DFT results

DFT (PBEsol) predicts that Gd2La2ON3 (Pm) (remark: doubtful: the cell and its end members may not have kept one structure) has a mixing energy relative to GdLaO2 and GdLaN2 in the R-3m structure of -69.02 meV per atom.
r2SCAN meta-GGA gives Gd2La2O3N (No. 6) (remark: doubtful: the cell and its end members may not have kept one structure) a mixing energy relative to GdLaO2 and GdLaN2 in the R-3m structure of -50.30 meV per atom.